Simulation summary

At the PBEsol+SOC level, the (010) B2 Gd1 Ru2 surface in Fddd (film thickness 8.9 Å) shows a calculated band gap of 0.00 eV.
At the HSE06 level, Ga2 Sr1 Y1 Zn2 in P-3m1 shows a calculated band gap of 0.00 eV.
According to HSE06, the (100) Hf2 Mg1 Ni2 surface in P4/mbm (film thickness 10.8 Å) has a calculated band gap of 0.00 eV.
According to sX-LDA, Mg2Pd2Pt4B in I4/mmm has a calculated band gap of 0.00 eV.
According to PBEsol+DMFT, P4 Rh4 S1 Se3 in R3 has a calculated band gap of 1.56 eV.
At the r²SCAN+rVV10 level, Y2NBi in P4/nmm shows a calculated band gap of 0.00 eV.
According to HSE06+D3(BJ), Mg2HgO3 in C2/m has a calculated band gap of 1.17 eV.
According to LDA, Sc4ZrTaCo6 in I4/mmm has a calculated band gap of 0.00 eV.
At the HSE06 level, the (010) Cu5 Mg1 Sc6 surface in Cmmm (film thickness 6.9 Å) shows a calculated band gap of 0.00 eV.
According to HSE06, the (11-20) Ag4 Au1 In1 surface in P3m1 (film thickness 8.9 Å) has a calculated band gap of 0.00 eV.
According to SCAN, Cl3 F3 Tl2 V1 in Fmm2 has a calculated band gap of 0.73 eV.
According to HISS, the (110) surface of NiBiO4 in I41md (9.5 Å film) has a calculated band gap of 1.95 eV.